DFT results

Calculations on Ta₂Cu₃Ni₃ in No. 187 with EAM (force field) yield a volume per atom of 12.2 Å³ per atom.
Calculations on Ba₂Sr₂Hg₃Ga in No. 25 (1 + 1 superlattice) with HSE06 yield a volume per atom of 35.9 Å³ per atom.